cubic HfTaZn4 intermetallic [F-43m] was studied in r²SCAN, where its spectral reflectance R(λ) at 450 nm equals 44 %, its spectral reflectance R(λ) at 550 nm equals 49 %, its spectral reflectance R(λ) at 633 nm equals 52 % and its spectral reflectance R(λ) at 650 nm equals 53 %.
Within r2SCAN+rVV10, CsKS3 [Cmc21] is found to have an average Bader charge of Cs of 0.79 e, an average Bader charge of K of 0.83 e and an average Bader charge of S of -0.54 e.
Within r²SCAN, monoclinic CaSnAs2O8 [C2/m] is found to have an atomic volume of 13.6 A^3/atom.
Within r2SCAN with spin–orbit coupling, trigonal ZrNbFe4 intermetallic [P-3m1] is found to have a magnetic anisotropy constant K of -0.71 MJ/m³, a magnetocrystalline energy of -0.095 meV per magnetic atom and a magnetic polarization J (spin only) of 1.10 T.
tetragonal strontium copper antimonide SrCu4Sb2 [P42/mnm] was studied in r²SCAN, where its absorption cross section per unit volume of a small sphere in water from 400 to 700 nm equals 17 μm²/μm³ and its absorption cross section per unit volume of a small sphere in water from 700 to 1350 nm equals 5.7 μm²/μm³.
Within r²SCAN, rhombohedral Th3PN3 [R-3] is found to have a conduction-band effective mass parallel to the ab plane of 0.53 m₀ and an electron m* (∥ c) of 0.44 m₀.
tetragonal MgTiSn4 intermetallic [I4/mcm] was studied in r²SCAN, where its electric field gradient (EFG) V_zz at magnesium nuclei equals -1.60 ×10²¹ V/m², its (V_xx − V_yy)/V_zz at the Mg site equals 0.00, its magnitude of C_Q(Mg) equals 7.72 MHz, its maximum magnesium nuclear quadrupole resonance (NQR) frequency equals 2.32 MHz, its electric field gradient (EFG) V_zz at titanium nuclei equals 2.21 ×10²¹ V/m² and its (V_xx − V_yy)/V_zz at the Ti site equals 0.00.
Within r²SCAN, La3Mg4Ni4 [Immm] is found to have a plasma frequency ω_p of 2.96 eV, a r.m.s. Fermi speed of 3.51 ×10⁵ m/s, a ρ_0 × λ of 21.3 ×10⁻¹⁶ Ω m², a smallest principal plasma frequency of 2.64 eV, a ħω_p (max) of 3.48 eV and a resistivity–mean free path product along the best axis of 17.2 ×10⁻¹⁶ Ω m².
orthorhombic lanthanum scandium silicide La5Sc5Si6 [Amm2] was studied in r²SCAN, where its closest Sc–Si contact distance equals 2.76 Å and its closest La–Si contact distance equals 2.97 Å.
Within r2SCAN+rVV10, tetragonal CsSH [I4/m] is found to have an elastic constant C16 of 0.2 GPa.
Within r2SCAN+U, Ba3HfV2O9 [C2] is found to have a maximum spin moment within an atomic sphere of 0.75 Bohr magnetons.
tetragonal HfZrTiAg intermetallic [P4mm] was studied in r²SCAN, where its L* value equals 84, its a* coordinate in CIELAB color space equals 2, its CIELAB b* equals 7 and its colour coordinate C* (CIELAB) equals 7.
CsRb2InAs2 [Ibam] was studied in r2SCAN+rVV10, where its number of electrons in occupied 5p states per Cs atom equals 5.9, its occupied Cs 5p band centre relative to the VBM equals -9.66 eV, its number of electrons in occupied 4p states per Rb atom equals 6.0, its occupied Rb 4p band centre relative to the VBM equals -12.09 eV, its number of electrons in occupied 5s states per In atom equals 1.1 and its occupied In 5s band centre relative to the VBM equals -5.17 eV.
Within r2SCAN+U+rVV10, RbYFeBr6 [C2] is found to have a c-axis hole effective mass of 20 m₀.
Within r2SCAN shifted to the HSE06 gap, LiNbF6 [R-3] is found to have a long-wavelength limit of the optical refractive index n_∞ of 1.53, a high-frequency relative permittivity of 2.36, an index of refraction n for 589 nm light of 1.55, an optical birefringence (λ → ∞) of 0.001, a birefringence (λ = 589 nm) of 0.001 and a V_d of 53.
cubic Zn3N2 was studied in HSE, where its calculated E_gap equals 0.92 eV. In the lab, Zn3N2 (Ia-3) shows an optical gap of 1.52 eV (film, direct transition assumed, optical absorption).
trigonal potassium silver plutonium chloride KAgPuCl6 [P-31c] was studied in r2SCAN+rVV10, where its formation enthalpy equals -1.85 eV per atom.
Within r2SCAN+rVV10, (NH4)2Mo4O13 [P-1] is found to have a closest N–H contact distance of 1.02 Å, a closest Mo–O contact distance of 1.69 Å and a closest H–O contact distance of 1.82 Å.
Within r²SCAN, rhombohedral rubidium osmium fluoride RbOsF6 [R-3m] is found to have an atomic volume of 16.4 A^3/atom.
Within r2SCAN+rVV10, monoclinic bismuth scandium sulfide BiScS2 [C2/c] is found to have an absorption cross section per unit volume of a small sphere in water from 400 to 700 nm of 14 μm²/μm³ and an absorption cross section per unit volume of a small sphere in water from 700 to 1350 nm of 13 μm²/μm³.
Ag6InGa5 [C2/m] was studied in r²SCAN, where its spectral reflectance R(λ) at 450 nm equals 80 %, its spectral reflectance R(λ) at 550 nm equals 81 %, its spectral reflectance R(λ) at 633 nm equals 81 % and its spectral reflectance R(λ) at 650 nm equals 81 %.
triclinic Mg3(PO4)2·22H2O [P-1] was studied in r2SCAN+rVV10, where its avg. Bader vol. (Mg) equals 4.6 Å³, its avg. Bader vol. (H) equals 1.7 Å³, its avg. Bader vol. (P) equals 2.8 Å³ and its avg. Bader vol. (O) equals 17.7 Å³.
rhombohedral magnesium indium niobium oxide Mg2InNbO6 [R3] was studied in r²SCAN, where its avg. Bader vol. (Mg) equals 4.7 Å³, its avg. Bader vol. (In) equals 11.8 Å³, its avg. Bader vol. (Nb) equals 9.1 Å³ and its avg. Bader vol. (O) equals 13.6 Å³.
Within r²SCAN, Ta2MnPd8 [C2/m] is found to have a number of electrons in occupied 5d states per Ta atom of 3.7, a normalized first moment of the occupied Ta 5d projected density of states about E_F of -3.32 eV, a number of electrons in occupied 3d states per Mn atom of 5.4, a normalized first moment of the occupied Mn 3d projected density of states about E_F of -3.24 eV, a number of electrons in occupied 4d states per Pd atom of 9.2 and a normalized first moment of the occupied Pd 4d projected density of states about E_F of -3.37 eV.
rhombohedral calcium platinum silicide Ca2Pt3Si [R-3m] was studied in r²SCAN, where its shear modulus of elasticity equals 55.8 GPa, its elastic modulus equals 147 GPa, its ν equals 0.32, its crystallographic density D_x equals 10.7 g/cm³, its hydrostatic bulk modulus equals 136 GPa and its universal anisotropy index A^U equals 0.90.
monoclinic sodium nickel osmium oxide Na2NiOsO6 [P21/c] was studied in r²SCAN, where its critical temperature for antiferromagnetic order equals 131 K, its T_ord (mean field) equals 171 K, its asymptotic Curie temperature equals -201 K, its spin wave (SW) bandwidth W_SW equals 50 meV and its maximum spin wave speed c_max equals 33 km s⁻¹.
monoclinic C4H10BN3 [P21/c] was studied in r2SCAN+rVV10, where its number of electrons in occupied 2p states per N atom equals 3.1 and its occupied N 2p band centre relative to the VBM equals -4.51 eV.
monoclinic Zr4Co2In3Sn2 intermetallic [P2/m] was studied in r²SCAN, where its Co spin moment magnitude (with SOC) equals 1.29 Bohr magnetons.
tetragonal Cs4S2H2Se [I4/mmm] was studied in r2SCAN+rVV10, where its magnitude of C_Q(S) equals 29.8 MHz and its maximum sulfur nuclear quadrupole resonance (NQR) frequency equals 14.9 MHz.
rhombohedral bismuth tin sulfide Bi2SnS4 [R-3m] was studied in r2SCAN+rVV10, where its Pugh's ratio B/G equals 1.68, its longitudinal wave velocity equals 3.36 km s⁻¹, its transverse elastic wave velocity v_t equals 1.94 km s⁻¹, its mean acoustic wave velocity equals 2.15 km s⁻¹, its T_D equals 217 K and its minimum phonon thermal conductivity equals 0.46 W/m-K.
orthorhombic GdCmZr2O7 [Imma] was studied in r²SCAN, where its E_hull equals 10 meV per atom, its atomisation energy per atom equals 7.26 eV per atom, its crystallographic density D_x equals 7.74 g/cm³, its net magnetisation equals 0.00 μB per formula unit and its ΔH_f (incl. SOC) equals -3.695 eV per atom.
Within r²SCAN, monoclinic silver manganese platinum oxide AgMnPtO6 [C2/c] is found to have a plasma frequency ω_p of 1.29 eV, a r.m.s. Fermi speed of 1.20 ×10⁵ m/s, a ρ_0 × λ of 39.2 ×10⁻¹⁶ Ω m², a smallest principal plasma frequency of 1.17 eV, a ħω_p (max) of 1.43 eV and a resistivity–mean free path product along the best axis of 31.8 ×10⁻¹⁶ Ω m².